Calculated properties

* Mn substituting for Si at the coincidence interface of C54 TiSi2(001) with Si-terminated 3C-SiC(111), one solute atom per 0.59 nm², matched at 3:7 surface cells, rotated by 10.7°, SiC strained by 1.6% and 1%, with a the shortest axis and c the longest: PBEsol (remark: not checked against measurements; an idealized interface, with no sites tried inside the SiC) E_seg at the most stable segregation site, relative to a substitutional site in bulk TiSi₂ (negative if bound) -2.77 eV